Computed values

CuCdGaS3 (Cm), +3% biaxial strain in the (001) plane, other dimensions held by r2SCAN → energy relative to the unstrained cell 17.80 meV/atom, mean in-plane stress, positive in tension 4.301 GPa
CaAlAg$_4$ (F$\bar{4}$3m) by PBEsol → Drude plasma energy (mean over directions) 5.215 eV, resistivity times mean free path, ρλ (mean over directions) 12.06 10⁻¹⁶ Ω m², Poisson's ratio (Hill average) 0.364, longitudinal speed of sound in a polycrystal 4.074 km/s, transverse speed of sound in a polycrystal 1.884 km/s, elastic Debye temperature 235.8 K
GaH$_3$ (Immm) by LDA → volume 8.8 Å³/atom
CdAl$_4$As$_4$Se (R3m) by TASK → hole mass (harmonic mean over directions) 0.369 m_e
Ti3Os (Immm) by MACE-MPA-0 (machine-learned potential) → lowest optical phonon at the zone centre (negative if imaginary) 142.8 cm⁻¹
Ca$_3$MgPBiI$_2$ (Pm) by HSE06 → theoretical smallest direct gap 1.067 eV
Sr$_3$Ag$_2$Mg$_2$P$_4$ (P$\bar{3}$m1) by PET-OMat-S (machine-learned potential) (remark: without LO-TO splitting) → highest zone-center phonon frequency 329 cm-1
InGa$_5$P$_4$As$_2$ (P3m1) by r2SCAN → formation energy -0.45 eV/atom
BaAgIn$_2$Ge (Imm2) by HSE06 → theoretical band gap 0.00 eV
Zr2PtPdAl2 (P-6m2), on the lattice of Zr2PtPdGa2 by LDA → theoretical band gap 0.00 eV
ScYN$_2$ (Pmmm) by r²SCANh → theoretical smallest direct gap 1.030 eV
CuMgZnAlS$_4$ (I$\bar{4}$) by PET-MAD-S 1.6 (machine-learned potential) → formation energy -1.16 eV/atom
ordered MgSn$_{0.5}$Si$_{0.5}$N$_2$ (I$\bar{4}$) by PBEsol → lowest optical phonon at the zone centre (negative if imaginary) 225.8 cm⁻¹, mean electronic relative permittivity 5.276, long-wavelength refractive index (mean over directions) 2.297, birefringence (extraordinary less ordinary index) 0.090
RuAl (P2/m), on the lattice of AgAl by r2SCAN → mean distance to the nearest neighbour 2.650 Å, mean distance from the Ru site to its 12 nearest neighbours 2.871 Å
KPtO$_6$I (P312) by r²SCAN+D3(BJ)-ATM → theoretical smallest direct gap 2.666 eV
MgCd$_3$Zn$_2$S$_6$ (P3m1) by PBEsol (remark: without LO-TO splitting) → highest zone-center phonon frequency 379 cm-1